When orthorhombic Al3B3N5As in Amm2 is calculated with PBE, the formation energy is -0.30 eV per atom.

When CoCuIn2 in P4/mmm is calculated with SevenNet-0 (machine-learned potential) (remark: not the ground state; doubtful: it relaxed to a cell whose proportions differ from the given one's by over 8%), the formation energy is 0.11 eV per atom.

We ran PBEsol on monoclinic Mg3Zn2Cd3Se8 in Pm (remark: doubtful: it includes the strain energy of another functional's geometry) and found that its formation energy is -0.82 eV per atom.

When rhombohedral Ba2BiTaO6 in R-3 is calculated with PBEsol, the formation energy is -2.61 eV per atom.

We ran PBE on tetragonal ordered AlP0.5Sb0.5 in P-4m2 and found that its formation energy is -0.32 eV per atom.

When tetragonal ZrGeN2 in P4/mmm is calculated with PBE (remark: doubtful: it includes the strain energy of another functional's geometry), the formation energy is -0.50 eV per atom.

We ran SevenNet-l3i5+D3(BJ) (machine-learned potential) on K2Na2GeSe4 in Fddd and found that its formation energy is -0.96 eV per atom.

When tetragonal ZrTi3VN5 in I4mm is calculated with PBE, the formation energy is -1.51 eV per atom.

We ran PET-OMAD-S (machine-learned potential) on trigonal ordered Ga0.5In0.5N in P3m1 and found that its formation energy is -0.24 eV per atom.

We ran MACE-MPA-0 (machine-learned potential) on orthorhombic CuTaO3 in Cmcm and found that its formation energy is -2.10 eV per atom.

When orthorhombic Co3Pt3Al2 in Fmmm is calculated with MACE-MPA-0 (machine-learned potential), the formation energy is -0.47 eV per atom.

We ran PBEsol on rhombohedral Ag5Ge2 in R-3m and found that its formation energy is 0.13 eV per atom.

When rhombohedral ordered HgS0.8Se0.2 in R3m is calculated with PBEsol, the formation energy is -0.18 eV per atom.

When MgCdZnO3 in P3m1 is calculated with PBEsol, the formation energy is -1.70 eV per atom.

When cubic SrCo3O4 in Pm-3m is calculated with r²SCAN+rVV10, the formation energy is -1.14 eV per atom.

We ran SCAN on HfZrTi2S8 in P2/m (remark: doubtful: it includes the strain energy of another functional's geometry) and found that its formation energy is -1.64 eV per atom.

When orthorhombic CsNa2FeO3 in Pmmn is calculated with PBE+U, the formation energy is -1.53 eV per atom.

When monoclinic Co4IrSi10 in C2/m is calculated with RPBE (remark: doubtful: it includes the strain energy of another functional's geometry), the formation energy is -0.43 eV per atom.

When tetragonal SrWO4 is calculated with PBEsol, the formation energy is -2.70 eV per atom. In experiments on SrWO4 (I41/a), the formation enthalpy is -2.8324 eV/atom (tetragonal, 298 K).

When monoclinic CuInW2O8 in P2 is calculated with WC (remark: doubtful: it includes the strain energy of another functional's geometry), the formation energy is -1.83 eV per atom.

We ran PBEsol on brownmillerite Sr2In2O5 and found that its formation energy is -2.17 eV per atom.

When hexagonal TaReS2Se2 in P-6m2 is calculated with LDA (remark: doubtful: it includes the strain energy of another functional's geometry), the formation energy is -0.64 eV per atom.

When tetragonal Al3AsSb2 in I-4m2 is calculated with SCAN, the formation energy is -0.31 eV per atom.

We ran MACE-MPA-0 (machine-learned potential) on SnGe5C2 in P3m1 (remark: doubtful: it includes the strain energy of another functional's geometry) and found that its formation energy is 1.02 eV per atom.